Simulation summary

With DFT-r2SCAN, we obtain for CrCoAs (P-62m) (no spin) a density of 8.56 g/cm³, an E_coh per atom of 3.60 eV atom⁻¹ and a DOS at the Fermi level of 0.93 per eV per atom.

In the lab, MgSiN2 (Pna21) shows a density of 3140 kg/m³ (ceramic, 300 K). Calculations on orthorhombic magnesium silicon nitride (Pna2₁, no. 33) with DFT-PBE yield a density of 3.08 g/cm³, a signed distance to the hull of all other phases (positive above) of -208 meV/atom and an E_coh per atom of 5.30 eV atom⁻¹.

In experiments on NaTaO3 (Pnma), the density is 7.127 g/cm³ (single crystal). Calculations on NaTaO3 (Fddd) with DFT-r2SCAN yield a density of 6.37 g/cm³ and an E_coh per atom of 6.33 eV atom⁻¹.

With r2SCAN+rVV10, we obtain for FeCrS3 (Pnma) a density of 3.72 g/cm³, a signed distance to the hull of all other phases (positive above) of 85 meV/atom and an E_coh per atom of 4.32 eV atom⁻¹.

With r2SCAN+U, we obtain for triclinic Na₅Mn₄O₁₀ (P1, no. 1) a density of 4.12 g/cm³.

With r2SCAN+U, we obtain for CsZnMoF6 (Imma) a density of 4.46 g/cm³ and a signed distance to the hull of all other phases (positive above) of -19 meV/atom.

Calculations on tetragonal Sr₂FeSbO₆ (I4/m, no. 87) with r2SCAN+U yield a density of 5.98 g/cm³ and a signed distance to the hull of all other phases (positive above) of -41 meV/atom.

Calculations on orthorhombic BaAg₂SiS₄ (I222, no. 23) with DFT-r2SCAN yield a density of 4.56 g/cm³, a signed distance to the hull of all other phases (positive above) of -30 meV/atom and an E_coh per atom of 4.09 eV atom⁻¹.

Calculations on tetragonal FeVSbO₆ (P4₂nm, no. 102) with DFT-r2SCAN yield a density of 5.65 g/cm³, a signed distance to the hull of all other phases (positive above) of 0 meV/atom and an E_coh per atom of 5.16 eV atom⁻¹.

Calculations on tetragonal Y₃Co₄Si₁₁ (P4mm, no. 99) with DFT-r2SCAN yield a density of 5.01 g/cm³, a signed distance to the hull of all other phases (positive above) of 39 meV/atom, an E_coh per atom of 5.13 eV atom⁻¹ and a DOS at the Fermi level of 0.27 per eV per atom.

Calculations on Cs2Rb2Ni3In5 (P-3m1) with DFT-r2SCAN yield a density of 3.66 g/cm³, a signed distance to the hull of all other phases (positive above) of 15 meV/atom, an E_coh per atom of 2.59 eV atom⁻¹ and a DOS at the Fermi level of 0.46 per eV per atom.

With r2SCAN+rVV10, we obtain for monoclinic CsGaSe₃ (P2₁/c, no. 14) a density of 4.60 g/cm³, a signed distance to the hull of all other phases (positive above) of 5 meV/atom and an E_coh per atom of 3.32 eV atom⁻¹.